Simulation summary

| Formula | Symmetry | System | Theory | Lattice constant a [Å] | Lattice constant c [Å] | Density [g/cm³] | Mean distance to the nearest neighbour [Å] | Shortest distance from Ni to its first shell of neighbours [Å] | Longest distance from Ni to its first shell of neighbours [Å] |
|---|---|---|---|---|---|---|---|---|---|
| tetragonal Al2NiNb | I-4m2, No. 119 | (001) in-plane biaxial strain of +3% | PBEsol | 3.887 | 7.814 | 5.784 | 2.748 | 2.748 | 2.756 |